Calculated properties

DFT-r2SCAN run on Ca2NiCu4Ga3 (#115) finished: C_abs/V of a small sphere in water (400–700 nm) = 26 μm²/μm³, C_abs/V of a small sphere in water (700–1350 nm) = 3.5 μm²/μm³
DFT-r2SCAN run on Sc11Pd4Al9 (Cmmm) finished: C_abs/V of a small sphere in water (400–700 nm) = 16 μm²/μm³, C_abs/V of a small sphere in water (700–1350 nm) = 5.1 μm²/μm³
DFT-r2SCAN run on ZnGa6Sn2 (#12) finished: C_abs/V of a small sphere in water (400–700 nm) = 7.4 μm²/μm³, C_abs/V of a small sphere in water (700–1350 nm) = 2.0 μm²/μm³
DFT-r2SCAN run on Y2RuSi (P21/m) finished: C_abs/V of a small sphere in water (400–700 nm) = 17 μm²/μm³, C_abs/V of a small sphere in water (700–1350 nm) = 5.4 μm²/μm³